Simulation summary

Crystal & Symmetry & Theory & Remark & Result & lab value \\
\hline
trigonal Ga$_{2}$AlPAs$_{2}$ & P3m1 & GFN1-xTB (tight binding) & - & arithmetic mean of the Voigt and Reuss shear moduli 31.41 GPa; E$_{Hill}$ 80.18 GPa; elastic constant C$_{11}$ 110.2 GPa; elastic constant C$_{12}$ 41.66 GPa; elastic constant C$_{13}$ 32.52 GPa; elastic constant C$_{33}$ 104.8 GPa & - \\
SnSe & P4/nmm & r2SCAN+rVV10 & - & frequency of the lowest Γ-point optical mode (negative values denote imaginary frequencies) 56.95 1/cm & - \\
orthorhombic nickel silicide NiSi & Cmmm & SevenNet-l3i5 (machine-learned potential) & doubtful: it relaxed to a cell whose proportions differ from the given one's by over 8% & formation enthalpy -0.29 eV/atom & NiSi (Pnma): formation enthalpy = -85.9 kJ/mol \\
cubic cesium rubidium yttrium fluoride Cs$_{2}$RbYF$_{6}$ & Fm-3m & r2SCAN & - & frequency of the lowest Γ-point optical mode (negative values denote imaginary frequencies) -72.00 1/cm & - \\
tetragonal mercury gallium sulfide HgGa$_{2}$S$_{4}$ & P-42m & LDA & doubtful: it includes the strain energy of another functional's geometry & formation enthalpy -0.68 eV/atom & - \\
tetragonal GeTiO$_{3}$ & P4mm & PBEsol & - & crystal density 4.530 g/cm3; nearest-neighbor distance averaged over all atoms 1.906 Å; unit-cell edge length a 3.720 Å; avg. NN distance at the Ge site (8 neighbors) 2.499 Å & - \\
orthorhombic Au$_{2}$SiP$_{2}$ & Cmcm & r2SCAN+SOC & - & electronic DOS in a window of about ±0.2 eV centered on the Fermi energy 0.310 states/eV per atom & - \\
trigonal intermetallic CuCo$_{6}$Ni$_{5}$ & P3m1 & PBE & - & crystal density 8.971 g/cm3; nearest-neighbor distance averaged over all atoms 2.467 Å; unit-cell edge length a 2.496 Å; c-axis lattice parameter 24.38 Å; avg. NN distance at the Cu site (12 neighbors) 2.524 Å & - \\